Nd2Ti2O5Se2 [I4/mmm] | r2SCAN | E_form -3.07 eV per atom
La2CoGaO6 [R-3], ISPIN = 1 | r²SCAN+U | E_form -2.80 eV per atom
K2LiCaAu [P4/nmm] | r2SCAN | E_form -0.35 eV per atom
Zn2F5 [Cmmm] | PBEsol | E_form -1.93 eV per atom